Simulation summary

formula, symmetry, functional, total magnetic moment per atom [μB per atom]
tetragonal Zr2Be, "I4/mmm, #139", DFT (PBE), 0.0
tetragonal RbBa2SbS5, "I4/mcm, #140", r2SCAN meta-GGA, 0.0